a-InGaZnO$_4$ model prepared by cooling at 3 K/ps, O atom (neighbours Ga at 1.85 Å (which has 5 O), Zn at 2.08 Å (4 O), In at 2.16 Å (6 O), In at 2.19 Å (6 O)), defect-free, quenched sample 4, 1 eV broadening, energy scale calibrated to ZnO's measured peak | LAK with a full core hole on r2SCAN geometries (remark: not checked against measurements; a learned potential made the glass) | peak absorption cross section at the oxygen K edge (1st peak out of 3) 1.28 Mb | maximum cross-section σ$_{max}$ of O K-edge absorption peak 2 of 3 0.74 Mb | O K-edge NEXAFS cross section at the 3rd of 3 maxima 0.41 Mb
amorphous In-Zn mixed oxide with a molar In-to-Zn ratio of 1:3, O atom (of a hydroxyl; neighbours Zn at 2.05 Å (which has 4 O), Zn at 2.06 Å (4 O), Zn at 2.08 Å (5 O); H at 0.985 Å; 0.98 Å from the defect) at interstitial H (charge +1; as a hydroxyl; nearest metals Zn at 2.5 Å, Zn at 2.5 Å, Zn at 2.6 Å, Zn at 2.6 Å and Zn at 2.6 Å), 1 eV broadening, energy scale calibrated to ZnO's measured peak | LAK with a full core hole on r2SCAN geometries (remark: not checked against measurements; a learned potential made the glass; includes a lasting rearrangement of the glass) | peak absorption cross section at the oxygen K edge (1st peak out of 2) 1.47 Mb | maximum cross-section σ$_{max}$ of O K-edge absorption peak 2 of 2 0.49 Mb